surface-bound CH3CH(CH3)NH on aluminum-terminated Ni2Al3(10-11) by rev-vdW-DF2 (remark: this method missed its lab check) => reaction energy to form it from the gases CH4, NH3 and H2 0.22 eV
AlH adsorbed on Al/Cu-terminated η2-CuAl(001) (axes b < c < a) by rev-vdW-DF2 (remark: this method missed its lab check) => formation energy referenced to solid aluminum and H2 gas -0.24 eV
Al(CH3)2 adsorbed on Al-terminated RuAl(100) precovered with 14.9 F per nm², 1.07 nm² cell by r2SCAN+rVV10//rev-vdW-DF2 (remark: the same calculation in rev-vdW-DF2 missed its lab check on clean surfaces; the surface itself rearranges) => formation energy referenced to solid Al and gas-phase CH4 and H2 -1.07 eV
interstitial O atom in the vicinity of the a-HfO2/a-In3GaZn2O8 interface, 4.3 Å into the amorphous In3GaZn2O8 from interface 2, bonded to 1 In + 2 O at charge +2, bonded to 3 In + 1 Zn at charge -2, Fermi level at the VBM of amorphous In3GaZn2O8, against O2 molecules by r2SCAN (remark: one site in one model; not checked against measurements) => formation energy of the 0 charge state 1.00 eV